Simulation summary

1. MnPtF6 (R-3): r2SCAN+U elastic compliance sum S11 + S12 at 0 K 41.7 1/TPa, 0 K compliance matrix element S13 -16.5 1/TPa, 0 K compliance matrix element S33 27.0 1/TPa